Calculations on Ba2MnPoO6 in Fm-3m with r²SCAN+U yield a magnetic moment of 0.00 μB/atom.
With DFT (r2SCAN), we obtain for orthorhombic MnAmS3 in No. 62 a sulfur 3p band centre (filled states only, Fermi level at zero) of -3.37 eV.
Calculations on tetragonal TaNiPtCu in No. 119 with DFT (r2SCAN) yield an average Bader volume per Ta atom of 12.6 Å^3, an average Bader volume per Ni atom of 11.8 Å^3, an average Bader volume per Pt atom of 18.7 Å^3 and an average Bader volume per Cu atom of 11.4 Å^3.
Calculations on orthorhombic Li2(OH)Cl in No. 62 with DFT (r2SCAN) yield a minimum O–H interatomic distance of 0.97 Å, a minimum Li–O interatomic distance of 1.92 Å and a minimum Li–Cl interatomic distance of 2.40 Å.
Calculations on monoclinic C6H5Ag2ClO5S in No. 14 with r²SCAN+rVV10 yield a per-atom electron population of the occupied Ag(4d) states of 9.9, an occupied Ag 4d band center relative to the valence band maximum of -2.30 eV, a per-atom electron population of the occupied H(1s) states of 0.5, an occupied H 1s band center relative to the valence band maximum of -7.09 eV, a per-atom electron population of the occupied C(2p) states of 2.6 and an occupied C 2p band center relative to the valence band maximum of -5.50 eV.
Calculations on tetragonal PdAg2Au in No. 139 with DFT (r2SCAN) yield a principal EFG component V_zz at the Pd site of 1.77 ×10²¹ V/m², a palladium electric field gradient (EFG) asymmetry parameter of 0.00, a Pd quadrupolar coupling constant C_Q (absolute value) of 28.2 MHz, a Pd NQR frequency ν_NQR (highest line) of 8.47 MHz, a principal EFG component V_zz at the Ag site of -2.61 ×10²¹ V/m² and a silver electric field gradient (EFG) asymmetry parameter of 0.00.
Calculations on monoclinic MgGaAl3 in No. 11 with DFT (r2SCAN) yield an ε_2^inter(0.5 eV) of 168, an ε_2^inter(0.75 eV) of 120, an ε_2^inter(1 eV) of 88, an ε_2^inter(1.25 eV) of 62, an ε_2^inter(1.5 eV) of 52 and an ε_2^inter(2 eV) of 35.
With DFT (r2SCAN), we obtain for cubic LaRh3B in No. 221 (remark: metallic, and in good metals electrons carry most of the heat) a Pugh ratio (K/G) of 2.54, a P-wave velocity V_P of 5.22 km s⁻¹, a transverse sound velocity of 2.65 km s⁻¹, an average sound velocity of 2.97 km s⁻¹, a θ_Debye of 355 K and a minimum lattice thermal conductivity of 0.94 W/(m·K).